Calculated properties

DD-r2SCAN gives Sn on the Ga site next to a vacancy on the In sublattice in ZnGaInO4 (P2/m, No. 10) (with an ordered cation distribution, In sublattice site surrounded by 6 O at 2.19 Å on average, net spin moment 2 μB when the charge is 0 and 1 μB when it is -1) (remark: one charge is never the lowest (negative U); the same atoms are lower as another defect; such barriers missed their lab check, and real ones can be far lower) a Marcus barrier for electron capture in charge state 0 of 0.26 eV and a Marcus barrier for valence-band hole capture by the -1 charge state of 0.05 eV.